Q: What does HSE06 hybrid DFT give for the scandium tantalum oxide ScTaO4 (#36)?
A: The calculated band gap is 5.2 eV.

Task: estimate the r2SCAN meta-GGA result for the (1-10) surface plane of calcium bismuth tantalum oxide CaBiTaO5 (#1).
Answer: surface energy 0.9 J/m²

Task: estimate the the study of doping limits (r²SCAN, against HSE06's band edges) result for chalcopyrite AlCuTe2.
Answer: n-type doping limit below the conduction-band bottom 1.30 eV and p-type doping limit above the valence-band top -0.31 eV

Task: estimate the r2SCAN meta-GGA result for AsBSi2 (#160).
Answer: formation energy 0.1 eV per atom